Simulation summary

According to r²SCAN, H diffusion along the Σ5 (210)[001] symmetric tilt grain boundary in fcc Au (remark: this method missed its lab check) has an E_segr vs the solute in its ground-state site in bulk Au (<0 = bound) of -0.38 eV.